First-principles data

With HSE06 on r2SCAN geometries, we obtain for an O atom (bonded to 1 In and 3 Zn; 2.40 Å from the defect) at an O vacancy (charge 0; the missing O was bonded to 2 In and 2 Zn; nearest metals In at 1.4 Å, Zn at 1.7 Å, In at 2.6 Å, Zn at 2.7 Å and Zn at 3.0 Å) in amorphous indium zinc oxide with an atomic In:Zn ratio of 1:1 (remark: such values missed their lab check; a learned potential made the glass; it may ionize in a larger cell) an oxygen-17 quadrupolar coupling C_Q of 1.18 MHz.